[DFT-PBEsol] triclinic Ag₂ZnGeTe₂Se₂ in P1 (remark: doubtful: the gap is so narrow that the bands may be crossed or inverted): calculated band gap = 0.1 eV
[DFT-PBEsol] tetragonal Mo₈Si₃Ge in P422: volume = 14 Å³/atom
[DFT-PBEsol] monoclinic ZrSnTaSe₄Te₂ in Cm (remark: doubtful: the cell and its end members may not have kept one structure): energy of mixing from Sn2TaSe4Te2 and Zr2TaSe4Te2 in the C2/m structure = -4.094 meV/atom
[DFT-r2SCAN] CdSe in R3m (remark: without LO-TO splitting): top optical phonon = 190 cm-1
[SevenNet-0 (machine-learned potential)] cubic perovskite strontium ferrate(IV), ε_biax = +1.5% in the (110) plane: lowest optical phonon at the zone centre (negative if imaginary) = 100.1 cm⁻¹
[HISS] orthorhombic Hg₃S₂Se in Imm2: volume = 26 Å³/atom
[r2SCAN+SOC] tetragonal Sc₃Zn₂Cd in P4/mmm: energy of formation = -0.4 eV/atom
[vdW-DF] rhombohedral InGaO₃ in R32 (remark: doubtful: it includes the strain energy of another functional's geometry): energy of formation = -1.7 eV/atom